[LAK on r2SCAN geometries] amorphous InGaZnO4 quenched at 3 K/ps, In atom (bonded to 4 O and 1 H; to 5 O without the defect; 1.74 Å from the defect) at an O vacancy holding one H (charge +1; as H on metal; the missing O was bonded to 1 In, 1 Ga and 1 Zn; nearest metals In at 1.7 Å, Ga at 2.1 Å, Zn at 2.2 Å, Zn at 2.8 Å and Ga at 3.0 Å) (remark: such values missed their lab check, which had only other elements; a learned potential made the glass): ¹¹⁵In NQCC (C_Q) = 347 MHz